When Hg3KO2 (Pmma, #51) is calculated with PBE+D3(BJ) (remark: doubtful), the b lattice parameter is 6.835 angstrom.
When NbTi2CN2 (P3m1, #156) is calculated with DFT (PBE) (remark: doubtful: it includes the strain energy of another functional's geometry), the formation energy per atom is -1.45 eV per atom.
We ran DFT (PBE) on a sheet of TiSnSe4 (+1.2% biaxial strain in its plane) and found that its WF is 5.90 eV.
When VOF (R-3) is calculated with DFT (PBEsol), the magnetic moment per atom is 0.67 μB/atom.
We ran PW91 on Ru6MoNb (P-6m2, #187) and found that its DOS within ~0.2 eV of E_F is 1.242 states/eV per atom.
We ran PET-OMat-S (machine-learned potential) on tetragonal rutile tin dioxide ((001) biaxial strain, ε = +1.5%) (remark: without LO-TO splitting) and found that its top zone-centre optical mode is 679 cm⁻¹. When unstrained SnO2 (rutile, P42/mnm) is measured, the highest zone-centre phonon is 776 cm⁻¹ (single crystal, B2g, Raman).
When SnSi4C (P3m1, #156) is calculated with DFT (PBEsol), the V/N is 18.4 Å³/atom.
We ran hybrid DFT (HSE06) on VNbTi2S8 (Pmmm, #47) (sheared by +4.5% between the [010] and [100] axes) and found that its calculated E_g is 0.00 eV.
We ran GLLB-SC on GeSi9 (I-4) (remark: doubtful) and found that its m_e* is 0.27 m₀.
We ran MACE-MPA-0 (machine-learned potential) on SnZrPb2O6 (Cm, #8) and found that its formation energy per atom is -2.07 eV per atom.
We ran DFT (PBEsol) on ordered Al1.5Ga0.5O3 (R3, #146) (at 4 gigapascals) and found that its lowest zone-center optical phonon frequency (negative if imaginary) is 219.4 cm⁻¹, its average high-frequency dielectric constant is 3.493, its mean long-wavelength refractive index is 1.869 and its linear birefringence (e-ray index minus o-ray index) is -0.017.
When Al3Y2BN6 (Cm, #8) is calculated with DFT (r2SCAN), the V/N is 12.0 Å³/atom.
When Al2InF9 (P4/mmm, #123) (at 1.5 gigapascals) is calculated with DFT (PBEsol), the unit-cell edge length a is 3.830 angstrom, the cell length c is 11.27 angstrom, the crystal density is 3.412 g/cm^3, the mean nearest-neighbor separation is 1.854 angstrom, the minimum distance from Al to its nearest neighbors is 1.768 angstrom and the maximum first-shell bond length around aluminum is 1.915 angstrom.
We ran PBE+D3(BJ) on ordered NbSSe0.5Te0.5 (P3m1, #156) (P3m1-type order, 27% pairs of dissimilar atoms) (remark: doubtful) and found that its DOS within ~0.4 eV of E_F is 0.794 states/eV per atom.
When Ag7InO4 (C2/m, #12) is calculated with DFT (PBE), the Voigt–Reuss–Hill shear modulus is 3.49 GPa, the Young's modulus E in the Hill approximation is 10.24 GPa, the ν_H is 0.469, the longitudinal wave velocity of the polycrystalline aggregate is 2.977 km/s, the shear sound speed (polycrystalline) is 0.721 km/s and the Debye temperature derived from elastic moduli is 91.44 K.
We ran rev-vdW-DF2 on W2Ta (Fmmm, #69) and found that its DOS within ~0.2 eV of E_F is 0.449 states/eV per atom and its mean Fermi velocity ⟨v_F⟩ is 7.643 10⁵ m/s.